First-principles data

orthorhombic (Pca2_1) Hf₀.₅Zr₀.₅O₂(001) ferroelectric capacitor with Ti-terminated TiN(111) electrodes at zero bias, 8 cation planes thick, ordered alloy, rock-salt TiN strained to fit the film, abrupt single-domain model, polarization counted from cubic fluorite, with La in place of all the outermost cations and 1/2 O removed for each outermost cation at its top interface, polarized toward the top interface by spin-polarized r2SCAN+rVV10 on geometries relaxed without spin (remark: the same calculation in HSE06 missed its lab check; sensitive to spin) -> n-type Schottky barrier with polarisation pointing away from the interface 0.86 eV, electron Schottky barrier height with polarization pointing toward the interface 0.98 eV, hole Schottky barrier height with polarization pointing away from the interface 3.74 eV, p-type Schottky barrier with polarisation pointing towards the interface 3.63 eV